First-principles data

When SrCd3O4 (space group Pm-3m, #221) is calculated with PBE+D3(BJ), the ΔE_mix vs. Fm-3m CdO and Fm-3m SrO is 31.25 meV per atom.